Calculated properties

Compound  Method  Remark  Minimum energy thermochemically required for the reaction at 0 K [eV]
reaction GeCl3(OSiH3)(g) + e⁻ → GeCl3⁺(g) + SiH3O(g) + 2e⁻  B2GP-PLYP-D3(BJ)//ωB97X-D3(BJ)  not checked against measurements  12.90